Simulation summary

ScVNi₃N₅ in No. 38; PBEsol; average distance d_avg from Ni to the 3 nearest atoms: 1.772 angstrom